DFT results

Q: What does r2SCAN+U+rVV10 give for the (311) face of CuF$_{6}$Sr$_{2}$ (Cmce)?
A: The specific surface energy is 0.64 J m-2.

Task: estimate the r²SCAN result for the (100) face of CuS$_{2}$Sc (Pnma).
Answer: specific surface energy 0.56 J m-2

Task: estimate the TDDFT on the F centre (PBE0, in an embedded cluster) result for Cs2MgF4 (I4/mmm).
Answer: TDDFT mean energy of the F-centre absorption band 2.99 eV, lowest F-center absorption energy (TDDFT) 2.929 eV and splitting of the F-center band components at the TD-DFT level 0.09 eV

Task: estimate the r2SCAN+rVV10 result for CuPtTe$_{4}$ (P2/m).
Answer: crystal density 8.74 g/cm³, energy relative to competing phases 20 meV/atom, cohesive energy (E$_{coh}$) 3.56 eV atom⁻¹ and density of states at the Fermi level 0.49 per eV per atom

Q: What does r²SCAN give for the (081) face of B$_{6}$Hf$_{3}$Nb$_{2}$ (Cmmm)?
A: The specific surface energy is 3.01 J m-2.

Q: What does r2SCAN+rVV10 give for Pb3Ti2O7 (Cmc21)?
A: The crystal density is 8.44 g/cm³ and the cohesive energy (E$_{coh}$) is 5.60 eV atom⁻¹.

Task: estimate the r2SCAN+rVV10 result for the (410) surface of CaCdSb2 (Pnma).
Answer: work function Φ 3.90 eV

Task: estimate the r²SCAN result for an isolated Sb solute atom in A15 GeNb$_{3}$.
Answer: enthalpy of solution of Sb substituting for Ge -1.58 eV, solution energy of Sb on the Ge site at saturation -0.13 eV and volume change per Sb atom substituting for Ge 5.8 Å³

Q: What does r²SCAN give for the (331) face of pyrochlore Ge$_{2}$In$_{2}$O$_{7}$ (remark: may be polar)?
A: The specific surface energy is 1.52 J m-2.

Q: What does r²SCAN give for TaNbV (Fmm2)?
A: The E$_{f}$ is 0.04 eV atom⁻¹.

Task: estimate the an estimate of Ce³⁺'s light (r2SCAN+U ΔSCF and a learned potential's force constants, scaled to measurement) result for AlF$_{6}$Gd (Fm-3m).
Answer: est. Ce(III) 5d-to-4f transition energy in emission 4.39 eV

Task: estimate the r2SCAN+rVV10 for the defects, against the other code's G0W0 band edges result for GeO$_{4}$Ti (Cmmm).
Answer: p-type pinning energy E$_{pin}$(p) − E$_{VBM}$(G₀W₀) 1.06 eV and n-type dopability limit E$_{C}$ − E$_{F}$ (E$_{C}$ from one-shot GW) -0.64 eV